Computed values

GaInZnO4 in R3m, Gd substituting for Ga (Gd_Ga) by DD-RSH-CAM (remark: this charge state isn't settled) => nearest-neighbour Gd–O distance, charge state +2 2.06 angstrom, Gd off-site displacement, q = +2 0.55 angstrom, nearest-neighbour Gd–O distance, charge state +1 2.13 angstrom, Gd off-site displacement, q = +1 0.06 angstrom, nearest-neighbour Gd–O distance, charge state 0 2.14 angstrom, Gd off-site displacement, q = 0 0.04 angstrom